{"formula": "α-cristobalite SiO₂(101) with single silanols (one OH per surface Si) at 4.9 per nm²", "case": "reaction Hf-O-H* + HfCl4 → Hf-O-HfCl3* + HCl (next cycle's ligand exchange; following O-H* + HfCl4 → O-HfCl3* + HCl and then O-HfCl3* + H2O → O-HfCl2(OH)* + HCl and then O-HfCl2(OH)* + H2O → O-HfCl(OH)2* + HCl and then O-HfCl(OH)2* + H2O → O-Hf(OH)3* + HCl; the grafted Hf is bonded to one O and one OH of the surface), 1.63 nm² supercell", "xc": "transition-state theory on HSE06-D3(BJ)//r2SCAN+rVV10", "remark": "r2SCAN+rVV10 missed its lab check on barriers; a lower path may exist", "log10 of the rate constant of crossing the barrier in s⁻¹ (from the adsorbed state, 100 °C)": -3.2, "log10 of the rate constant of crossing the barrier in s⁻¹ (from the adsorbed state, 200 °C)": 0.2, "log10 of the rate constant of crossing the barrier in s⁻¹ (from the adsorbed state, 300 °C)": 2.5, "log10 of the rate constant of crossing the barrier in s⁻¹ (from the adsorbed state, 400 °C)": 4.1}